compound, space group, case, functional, DOS near E_F (about ±0.2 eV) [states/eV per atom]
HfTiN₂, "P6̄m2, #187", -, DFT (PBE), 0.288
hexagonal rhenium diboride, -, under an applied pressure of 4 GPa, DFT (r2SCAN), 0.195